| crystal | space group | system | theory | remark | result |
|---|---|---|---|---|---|
| trigonal diniobium carbide | P-3m1, No. 164 | - | optB88-vdW | - | mean density of states in a window of roughly ±0.2 eV centred on EF 0.463 states/eV per atom; Fermi-surface average of vF 2.915 10⁵ m/s |
| tetragonal SnSSe | I41md, No. 109 | - | PET-MAD-S 1.6 (machine-learned potential) | - | isotropic average of the lattice thermal conductivity tensor at 300 K 4.228 W/m-K; lattice thermal conductivity perpendicular to the c axis at 300 K 4.245 W/m-K; lattice thermal conductivity κL along c at 300 K 4.193 W/m-K; κl,avg (300 K, no isotope scattering) 4.282 W/m-K |
| chalcopyrite CuBSe2 | - | - | DFT-r2SCAN | - | softest optical mode frequency at q = 0 (negative if unstable) 78.00 cm⁻¹ |
| orthorhombic HfTaGa | Fmmm, No. 69 | - | mBEEF | - | E_f -0.38 eV per atom |
| trigonal ordered Hg0.5Cd0.5Te | P3m1, No. 156 | same cell size and shape as PbCdTe2 | rVV10 | - | calculated band gap Eg 0.00 eV |
| tetragonal ordered AlAs0.8Sb0.2 | I-4m2, No. 119 | ε_[001] = +1%, uniaxial | PET-OMat-S+D3(BJ) (machine-learned potential) | - | V/N 24.0 A^3/atom |
| hexagonal aluminum diboride | P6/mmm, No. 191 | ε_[0001] = +0.5%, uniaxial | HISS | - | softest optical mode frequency at q = 0 (negative if unstable) 309.2 cm⁻¹ |
| tetragonal Ru2Co3Ag | P4/mmm, No. 123 | - | DFT-PBEsol | doubtful | mean density of states in a window of roughly ±0.2 eV centred on EF 1.246 states/eV per atom; spin polarization around the Fermi energy -9.27 %; VRH shear modulus G 122.7 GPa; VRH Young's modulus 309.2 GPa; elastic modulus C11 427.4 GPa; elastic modulus C12 59.24 GPa |
| Ag6CuNiIn4 | Cm | - | DFT-HSE06 | - | V/N 18.0 A^3/atom |
| tetragonal Mg2HfZr7Zn2 | I4mm, No. 107 | - | vdW-DF2 | - | E_f -0.08 eV per atom |
| CdZnSSe | P-6m2 | - | PET-MAD-S 1.6 (machine-learned potential) | - | softest optical mode frequency at q = 0 (negative if unstable) 16.51 cm⁻¹ |
| cubic La6AlInC2 | Fm-3m, No. 225 | - | TPSS | - | mean density of states in a window of roughly ±0.4 eV centred on EF 0.787 states/eV per atom |